## loss of one H atom from adsorbed CH3CH(CH3)OH to the Ru(0001) surface, leaving CH3CH(CH3)O* and H*, at an oxygen precoverage of 9.8 atoms per nm², surface cell area 1.02 nm²
harmonic transition-state theory on RPBE//rev-vdW-DF2 results
remark: any barrier to entering the layer is left out; may be too fast, as any rise to the separated fragments isn't counted
log10 of the reaction probability per collision from the gas (300 °C, if the layer doesn't block it): -12.6

## the reaction Mo(acac)3* → Mo(acac)2* + acac* on Mo(110) precovered with 1.1 acac per nm², 1.75 nm² cell, acac: acetylacetonate
harmonic transition-state theory on optB88-vdW//rev-vdW-DF2 results
remark: the same calculation in rev-vdW-DF2 missed its lab check on clean surfaces' barriers; the barrier may be far too high, as the path may not begin at the reactant's lowest pose; the layer rearranges into a higher form than its reference, and a lower one may exist; close to its periodic image, so may depend on the cell's size; the search may have missed a lower arrangement of the layer; no saddle, and the path may rise further; may be too fast, as any rise to the separated fragments isn't counted
log10 of the reaction probability per collision from the gas (300 °C, if the layer doesn't block it): 0.0